Relaxed structures from a DFT study of Pd on Mg's site in MgZn7Se8 (F-43m)

They can include metastable forms and reference structures, such as a clean host or a free molecule. Learned potentials proposed many of the starting structures, and made any amorphous part.

A periodic cell (Mg3PdSe32Zn28, charge +1, net moment 1 μB), relaxed in DD-RSH-CAM with forces of up to 0.11 eV/Å left:
64
Lattice="0 11.4043 0 -11.4043 0 0 0 0 11.4043" pbc="T T T"
Zn -2.859 2.857 0.037
Zn -8.547 8.544 0.037
Pd -11.387 0.017 0.288
Se -9.828 1.575 1.285
Se -1.547 9.857 1.302
Se -4.289 1.424 1.417
Se -1.424 4.296 1.412
Se -9.98 7.115 1.417
Se -7.107 9.979 1.412
Se -7.116 4.288 1.462
Se -4.289 7.114 1.469
Zn -0.006 2.855 2.792
Zn -0.02 8.545 2.795
Zn -8.549 11.396 2.793
Zn -2.859 11.385 2.795
Zn -5.696 2.849 2.858
Zn -8.554 5.709 2.858
Zn -2.853 5.695 2.865
Zn -5.708 8.55 2.865
Se -7.172 1.445 4.23
Se -1.402 1.4 4.201
Se -9.958 4.232 4.231
Se -1.446 7.164 4.24
Se -10.004 10.001 4.201
Se -4.24 9.958 4.24
Se -4.263 4.261 4.285
Se -7.143 7.141 4.286
Zn -11.401 0.003 5.675
Zn -8.561 2.842 5.705
Zn -2.815 2.818 5.671
Zn -5.702 5.702 5.688
Mg -0.002 5.701 5.709
Zn -8.586 8.589 5.671
Zn -2.849 8.555 5.705
Mg -5.703 11.402 5.709
Se -9.989 1.415 7.128
Se -7.126 4.278 7.108
Se -4.277 7.127 7.115
Se -1.41 9.994 7.125
Se -4.184 1.422 7.161
Se -1.421 4.192 7.161
Se -9.982 7.219 7.161
Se -7.213 9.983 7.161
Zn -5.665 2.851 8.497
Zn -8.553 5.738 8.497
Zn -2.845 5.672 8.505
Zn -5.732 8.559 8.505
Zn -8.591 0.029 8.601
Zn -11.376 2.813 8.601
Zn -0.038 8.595 8.606
Zn -2.81 11.366 8.605
Se -7.083 1.438 9.935
Se -4.227 4.229 9.933
Se -9.966 4.321 9.935
Se -1.437 7.098 9.949
Se -7.174 7.177 9.933
Se -4.306 9.967 9.949
Se -1.353 1.367 10.118
Se -10.037 10.051 10.118
Zn -8.41 2.994 11.267
Zn -2.973 8.431 11.317
Zn -5.698 0.003 11.387
Zn -11.401 5.706 11.386
Mg -5.698 5.705 11.36
